Simulation summary

AcInSe2 (space group R-3m)
functional: r2SCAN meta-GGA
formation energy: -1.54 eV/atom

ordered Ta0.5Nb1.5Se (space group #99), biaxially strained by -1.5% in the (001) plane
functional: rVV10
remark: without LO-TO splitting
highest zone-center phonon frequency: 241 cm-1